crystal & case & theory & remark & ΔE$_{rxn}$ for passivation at E$_{F}$ = (E$_{C}$ + E$_{V}$)/2 of Al$_{0.25}$Ga$_{0.75}$N (molecular F$_{2}$ reservoir, negative = exothermic) [eV] & energy of passivation by HF with release of 1/2 H$_{2}$ (exothermic if negative), Fermi level at mid-gap of Al$_{0.25}$Ga$_{0.75}$N [eV] \\
\hline
N vacancy plus F close to the interface between Si$_{3}$N$_{4}$ and a polar face of Al$_{0.25}$Ga$_{0.75}$N & 1.2 Å into the amorphous Si3N4 from interface 1, the metal face, (0001), of Al0.25Ga0.75N against Si3N4 & r2SCAN & one site in one model; not checked against measurements & -4.56 & -1.74 \\